First-principles data

| Crystal | System | Theory | Initial length of the F–Ta bond to the surface [Å] | Atoms-in-molecules (AIM) charge on the kicked F before the impulse [e] | pre-recoil average Bader net charge of the tantalum atoms bonded to it [e] |
|---|---|---|---|---|---|
| initially bare cubic TaN(100), then modified (N replaced by 3 F: 1.3 per nm²) | recoil ejection of F from the surface, kick along the outward normal to the F atom, which has 1 F-Ta bond to the surface and is outermost, 0.77 nm² cell at 0 K | DFT (r2SCAN) | 1.92 | -0.69 | 2.27 |